Calculated properties

r2SCAN+rVV10 run on GeMoTe3 (space group No. 148) finished: crystallographic density Dx = 6.273 g cm⁻³, average distance from each atom to its closest neighbor = 2.605 Å, a = 6.988 Å, length of lattice vector c = 20.71 Å, mean distance between the molybdenum site and the 6 closest atoms = 2.845 Å
r2SCAN run on SiGe5N8 (space group No. 9) finished: crystallographic density Dx = 4.966 g cm⁻³, average distance from each atom to its closest neighbor = 1.795 Å, a = 8.147 Å, cell length b = 14.04 Å, length of lattice vector c = 5.887 Å, cell angle beta (conventional cell) = 90.11 deg
r2SCAN run on AgAl3Sb2Te2 (space group No. 115) finished: crystallographic density Dx = 4.734 g cm⁻³, average distance from each atom to its closest neighbor = 2.681 Å, a = 4.355 Å, length of lattice vector c = 12.72 Å, mean distance between the antimony site and the 4 closest atoms = 2.668 Å
r2SCAN run on Cd3S2Se (space group No. 15) finished: crystallographic density Dx = 6.279 g cm⁻³, average distance from each atom to its closest neighbor = 2.719 Å, a = 6.777 Å, cell length b = 11.74 Å, length of lattice vector c = 6.771 Å, cell angle beta (conventional cell) = 109.4 deg
r2SCAN run on NbMn4Al (space group No. 216) finished: crystallographic density Dx = 6.036 g cm⁻³, average distance from each atom to its closest neighbor = 2.676 Å, a = 7.203 Å, mean distance between the aluminum site and the 16 closest atoms = 3.022 Å
r2SCAN run on Zr2TiN3 (space group Immm) finished: crystallographic density Dx = 6.681 g cm⁻³, average distance from each atom to its closest neighbor = 2.214 Å, a = 3.171 Å, cell length b = 4.493 Å, length of lattice vector c = 9.502 Å, mean distance between the titanium site and the 6 closest atoms = 2.215 Å
PBEsol run on Na2CdZn3AlGaO8 (space group No. 1) finished: crystallographic density Dx = 4.745 g cm⁻³, average distance from each atom to its closest neighbor = 1.916 Å, a = 5.298 Å, cell length b = 5.558 Å, length of lattice vector c = 6.883 Å, mean first-shell distance at the O site = 2.013 Å
r2SCAN run on SrHgAsH (space group No. 156) finished: crystallographic density Dx = 7.050 g cm⁻³, average distance from each atom to its closest neighbor = 2.256 Å, a = 4.436 Å, length of lattice vector c = 5.033 Å, mean first-shell distance at the Hg site = 1.873 Å
r2SCAN run on Ca2OTe (space group No. 129) finished: crystallographic density Dx = 4.052 g cm⁻³, average distance from each atom to its closest neighbor = 2.502 Å, a = 4.505 Å, length of lattice vector c = 9.034 Å, mean first-shell distance at the Ca site = 2.334 Å
r2SCAN run on In2BSb3 (space group No. 156) finished: crystallographic density Dx = 5.693 g cm⁻³, average distance from each atom to its closest neighbor = 2.568 Å, a = 4.339 Å, length of lattice vector c = 21.67 Å, mean distance between the boron site and the 4 closest atoms = 2.512 Å
r2SCAN run on IrNiSn4 (space group No. 166) finished: crystallographic density Dx = 9.653 g cm⁻³, average distance from each atom to its closest neighbor = 2.704 Å, a = 4.461 Å, length of lattice vector c = 21.73 Å, mean distance between the iridium site and the 8 closest atoms = 2.744 Å
r2SCAN run on InGa2AlAs2P2 (space group P2) finished: crystallographic density Dx = 4.482 g cm⁻³, average distance from each atom to its closest neighbor = 2.427 Å, a = 5.667 Å, cell length b = 5.671 Å, length of lattice vector c = 5.685 Å, cell angle beta (conventional cell) = 90.16 deg
PBEsol run on NaAsS2 (space group No. 166) finished: crystallographic density Dx = 3.410 g cm⁻³, average distance from each atom to its closest neighbor = 2.643 Å, a = 3.712 Å, length of lattice vector c = 19.84 Å, mean distance between the sulfur site and the 6 closest atoms = 2.713 Å [expt.: NaAsS2 (monoclinic, P21/c): density = 2.86 g/cm³ (directly measured density)]
PBEsol run on PbGe (space group No. 156) finished: crystallographic density Dx = 7.376 g cm⁻³, average distance from each atom to its closest neighbor = 2.666 Å, a = 4.447 Å, length of lattice vector c = 14.71 Å, mean distance between the lead site and the 4 closest atoms = 2.768 Å
PBEsol run on VPt (space group Cmmm) finished: crystallographic density Dx = 14.69 g cm⁻³, average distance from each atom to its closest neighbor = 2.534 Å, a = 6.225 Å, cell length b = 6.620 Å, length of lattice vector c = 2.700 Å, mean distance between the platinum site and the 13 closest atoms = 2.763 Å
PBEsol run on sodium tetrathiotantalate (space group No. 215) finished: crystallographic density Dx = 1.931 g cm⁻³, average distance from each atom to its closest neighbor = 2.482 Å, a = 6.877 Å, mean distance between the sodium site and the 4 closest atoms = 2.823 Å